At the r²SCAN+U level, MoAlSr₂O₆ (I4/mmm, no. 139) shows a CBM effective mass of 1.10 m0. At the r2SCAN level, HfRuZn4 (F-43m) shows a CBM effective mass of 1.10 m0. At the r2SCAN level, CaSi6N8 (Imm2) shows a CBM effective mass of 1.40 m0. According to r²SCAN+rVV10, NbCs₂Cl₅F (I4mm, no. 107) has a CBM effective mass of 4.60 m0. At the r²SCAN+rVV10 level, C₂₁H₁₄N₂OS (P1̄, no. 2) shows a CBM effective mass of 8.30 m0. At the r²SCAN+rVV10 level, YLaBa₃S₆ (R3̄c, no. 167) shows a CBM effective mass of 1.20 m0. According to r²SCAN+rVV10, C₅H₁₀N₂S₅ (P1̄, no. 2) has a CBM effective mass of 3.10 m0. According to r2SCAN, Ag4Mo5O17 (P-1) has a CBM effective mass of 4.50 m0. According to r²SCAN+rVV10, WO2F2 (Cmcm) has a CBM effective mass of 1.20 m0. According to r2SCAN, corundum-type lutetium(III) sulfide has a CBM effective mass of 0.99 m0. According to r²SCAN+rVV10, Pb₂AgCl₅ (C2/c, no. 15) has a CBM effective mass of 1.00 m0. According to r²SCAN+U, WMn₃O₆ (R3̄, no. 148) has a CBM effective mass of 1.50 m0.